[DD-RSH-CAM] tetragonal silver cadmium indium sulfide (AgCd2InS4) (space group I-42m, No. 121), vacancy on the S sublattice: (0/2+) transition level above the valence band = 1.13 eV, (0/2+) transition level below the conduction band = 1.16 eV
[r²SCAN with HSE06 band edges] orthorhombic BaCu6Ge2S8 (space group Pbcm, No. 57), Ba-on-Cu antisite, at (0.44, 0.59, 0.55) on a 8e lattice site: (-/+) transition level above the valence band = 1.63 eV, (-/+) transition level below the conduction band = 0.46 eV
[r²SCAN+rVV10 with HSE06 band edges] trigonal strontium zinc antimonide (SrZn2Sb2) (space group P-3m1, No. 164), Li substitutional on Sr: (-/0) acceptor level above the valence band = 0.01 eV, (-/0) acceptor level below the conduction band = 0.36 eV
[DD-RSH-CAM] monoclinic aluminium orthovanadate (space group C2/m, No. 12), H interstitial: (0/+) donor level above the valence band = 2.33 eV, (0/+) donor level below the conduction band = 2.74 eV
[r²SCAN+rVV10 with HSE06 band edges] rhombohedral gallium selenide (Ga7Se10) (space group R32, No. 155), N substitutional on Se, Wyckoff position 18f (0.06, 0.86, 0.13): (0/+) donor level above the valence band = 0.57 eV, (0/+) donor level below the conduction band = 1.98 eV, (-/0) acceptor level above the valence band = 0.62 eV, (-/0) acceptor level below the conduction band = 1.93 eV
[DD-RSH-CAM] monoclinic Lu2O2(O2) (space group C2/m, No. 12), F substitutional on O, on the 4i (0.15, 0, 0.85) site: (-/+) transition level above the valence band = 3.12 eV, (-/+) transition level below the conduction band = 4.41 eV
[DFT-r2SCAN] gallium monophosphide, S substitutional on P complexed with a N substitutional on P (remark: the host may rearrange around N_P–S_P(-1)): (-/+) transition level above the valence band = 1.57 eV
[DFT-r2SCAN] cubic carbon (space group Fd-3m, No. 227), H interstitial complexed with substitutional Ge (remark: Ge_C–H_i(0) is lower with its parts further apart): (0/+) donor level above the valence band = 1.64 eV, (-/0) acceptor level above the valence band = 3.33 eV
[r²SCAN with HSE06 band edges] tetragonal copper magnesium oxide (Cu2MgO4) (space group I41/a, No. 88), vacancy on the O sublattice (remark: further charges may be stable): (+/2+) double donor level above the valence band = 0.81 eV, (+/2+) double donor level below the conduction band = 1.31 eV, (0/+) donor level above the valence band = 1.35 eV, (0/+) donor level below the conduction band = 0.77 eV
[DFT-HSE06] zinc-blende beryllium telluride, Be self-interstitial: (+/2+) double donor level above the valence band = 1.23 eV, (+/2+) double donor level below the conduction band = 1.46 eV, (0/+) donor level above the valence band = 1.74 eV, (0/+) donor level below the conduction band = 0.95 eV, (2-/0) transition level above the valence band = 1.92 eV, (2-/0) transition level below the conduction band = 0.78 eV
[DFT-HSE06] monoclinic titanium tin oxide (TiSnO3) (space group P21/m, No. 11), Sn self-interstitial (remark: further charges may be stable): (2+/4+) transition level above the valence band = 1.19 eV, (2+/4+) transition level below the conduction band = 1.90 eV, (+/2+) double donor level above the valence band = 1.96 eV, (+/2+) double donor level below the conduction band = 1.13 eV, (0/+) donor level above the valence band = 2.48 eV, (0/+) donor level below the conduction band = 0.61 eV
[DFT-HSE06] BaPdTeO6 (space group P312), La on Ba's site: (0/+) donor level above the valence band = 2.38 eV, (0/+) donor level below the conduction band = 0.94 eV